Computed values

## (101) surface of α-cristobalite SiO2 with a single-silanol density of 4.9 nm⁻², etch step (*O)3Si(CF3) + HCl(g) → (*O)3SiCl + CHF3(g) (HCl replacing CF3), simulation box with 1.63 nm² in-plane area
HSE06-D3(BJ)//r²SCAN+rVV10 results
remark: not checked against measurements
pre-reaction adsorption energy (negative = favorable): -0.30 eV
overall reaction energy (isolated reactants to isolated products): -1.38 eV
reaction energy from separated reactants to adsorbed products: -1.70 eV
E_des of the gaseous product: 0.32 eV

## Si(100)-(2×1), with one Cl on each dimer atom, etch step (*Si)2(*SiCl)SiCl + HF(g) → (*Si)2(*SiCl)SiF + HCl(g) (HF replacing Cl), 1.18 nm² cell
rev-vdW-DF2//r²SCAN+rVV10 results
remark: not checked against measurements
pre-reaction adsorption energy (negative = favorable): -0.13 eV
overall reaction energy (isolated reactants to isolated products): -0.11 eV
reaction energy from separated reactants to adsorbed products: -0.28 eV
E_des of the gaseous product: 0.17 eV